Computed values

r2SCAN+rVV10 predicts that a Cl atom (bonded to Ta, and to W of the surface; one of 2 alike) of intact adsorbed TaCl5 on uncovered (110) face of tungsten (θ = 0.88 nm⁻²) (remark: partly dissociated, with a bond stretched by over 18%; at best metastable, as a reacted form is lower) has a Cl-Ta bond distance of 2.37 Å, a bond length between adsorbate Cl and surface W of 2.57 Å and a perpendicular height above the outermost heavy atom of the adsorbate-free substrate of 2.7 Å.